Calculated properties

compound & space group & measured & theory & remark & result \\
\hline
TbHg3 & Pm-3m, No. 221 & - & r²SCAN & 4f moments left out & magnetic moment per atom 0.00 μ_B/atom \\
ZrCo4Ge2 & P42/mnm, No. 136 & - & r²SCAN & - & calculated band gap Eg 0.00 eV \\
Na3Mn2O5 & P-1, No. 2 & - & HSE & - & Eg^HSE06 2.22 eV \\
antimony(III) oxide fluoride & Pnma, No. 62 & - & r²SCAN & - & mass per unit volume 4.53 g cm⁻³; energy of cohesion 3.98 eV atom⁻¹ \\
CI6Cl3 & Cm & - & r2SCAN+D4 & - & formation energy from the elements -0.06 eV atom⁻¹ \\
Ta3Nb7Si4B2 & Cm, No. 8 & - & GGA-PBE & - & formation energy from the elements -0.67 eV atom⁻¹ \\
iron(III) oxide-hydroxide & Pnnm, No. 58 & FeO2H (goethite (α), Pnma): formation enthalpy = -559.3 kJ/mol (298 K) & r²SCAN & - & formation energy from the elements -1.40 eV atom⁻¹ \\
Na3Gd3Hg2O8 & C2/m, No. 12 & - & r²SCAN & - & magnetic moment per atom 0.00 μ_B/atom \\